According to DD-PBE0 on HSE06 geometries, the C interstitial in zincblende GaAs (No. 216) (charge 0, spin 1, about Cs symmetry, nucleus: As with 1 C at 1.84 Å and 2 Ga at 2.41 Å, 1.84 Å from the atom with the most spin) (remark: the isotropic part lacks core polarization) has a ⁷⁵As isotropic hyperfine coupling constant a$_{iso}$ of -4.04 MHz and a b(⁷⁵As) (anisotropic hf term, A∥ = a + 2b) of 99.4 MHz.